Compound	Space group	Theory	Remark	ΔE_f [eV per atom]
trigonal Cu3FrS2	P-3m1, No. 164	GGA-PBEsol	-	-0.48
cubic Co2VGe	Fm-3m, No. 225	RPA@PBEsol	doubtful: it includes the strain energy of another functional's geometry	-0.22
tetragonal PbRbTe2	I4/mcm, No. 140	MS1	doubtful: it includes the strain energy of another functional's geometry	-0.59
orthorhombic ZrPbO3	Amm2, No. 38	SevenNet-l3i5 (machine-learned potential)	-	-2.43
orthorhombic In2Ag5	Cccm, No. 66	r2SCAN+rVV10	-	-0.03
trigonal ScMnSb2	P-3m1, No. 164	HSE	-	-0.64
tetragonal Pb2SeS	P4/mmm, No. 123	r²SCAN	-	-0.68
RhCu5	Cmmm	r2SCAN+SOC	-	0.01
hexagonal InPdLa	P-6m2, No. 187	AM05	-	-0.67
tetragonal Ni2RuAlC	P4/mmm, No. 123	optB86b-vdW	doubtful: it includes the strain energy of another functional's geometry	-0.20
cubic SnAu2	Fm-3m, No. 225	GGA-PBEsol	-	-0.02
trigonal FeV2	P-3m1, No. 164	LDA	doubtful: it includes the strain energy of another functional's geometry	-0.16
AgAuCu2In8	I4/mmm	PET-OMat-S (machine-learned potential)	-	-0.08
tetragonal LiCu2Au	I-4m2, No. 119	r²SCAN	-	-0.18
TaNb3As4	Cm	WC	doubtful: it includes the strain energy of another functional's geometry	-0.70
orthorhombic NiMg2Se4	Imma, No. 74	r²SCAN	-	-0.76
rhombohedral AuPdLa2O6	R-3, No. 148	SevenNet-l3i5 (machine-learned potential)	-	-1.79
hexagonal AuAgAl2O4	P-6m2, No. 187	RPA@r2SCAN	-	-2.17
cubic MnCs2I6	Fm-3m, No. 225	SevenNet-l3i5 (machine-learned potential)	-	-1.00
Sn2TiS6	P-31m	LDA	doubtful: it includes the strain energy of another functional's geometry	-0.74
cubic NiGe	F-43m, No. 216	HSE	doubtful: it includes the strain energy of another functional's geometry	0.38
RuAsSe	P21	PET-OMat-S (machine-learned potential)	-	-0.41
Co2CuPtNi2Si6	Pm	MS-PBEl	doubtful: it includes the strain energy of another functional's geometry	-0.24
tetragonal In2CdO4	P-42m, No. 111	MACE-MPA-0 (machine-learned potential)	-	-1.37